| formula | space group | functional | result | expt. |
|---|---|---|---|---|
| Br₂Sr | Pca2₁ | DFT (r2SCAN) | theoretical density 3.99 g/cm³; ΔE vs. competing phases -825 meV atom⁻¹; atomisation energy per atom 3.90 eV/atom | Br2Sr (P4/n): density = 4216 kg/m³ (297 K), cohesive energy = 3.83 eV per atom (heats of formation) |
| AsLiRu | P4/nmm | DFT-PBEsol | product λ⟨ω²⟩ of EPC constant and mean square phonon frequency 100 meV²; ω_log 17.8 meV | - |
| SnCl₂·H₂O | Pnma | DFT (r2SCAN) | theoretical density 3.12 g/cm³; ΔE vs. competing phases 33 meV atom⁻¹; atomisation energy per atom 3.30 eV/atom | - |
| In₄NaYb | P6̄m2 | DFT-PBEsol | intrinsic resistivity at 300 K 26.9 μΩ·cm | - |